First-principles data

Q: What does WC give for Sb substituting for Ge in SiGe (space group R-3m) (1 in 14) (remark: doubtful: it includes the strain energy of another functional's geometry)?
A: The substitutional energy is 0.91 eV.

Q: What does MACE-MPA-0 (machine-learned potential) give for P<sub>Se</sub> (site 1 of 2) in α-gold monoselenide (1 in every 12 substituted) (remark: doubtful: it includes the strain energy of another functional's geometry)?
A: The substitutional energy is 0.56 eV.

Q: What does WC give for Lu<sub>Ca</sub> in cotunnite-type calcium hydride (1 in every 8 substituted) (remark: doubtful: it includes the strain energy of another functional's geometry)?
A: The substitutional energy is 0.64 eV.

Q: What does AM05 give for Sb<sub>Sn</sub> in L12 lanthanum tristannide (space group #221) (1 in every 24 substituted)?
A: The substitutional energy is -0.06 eV.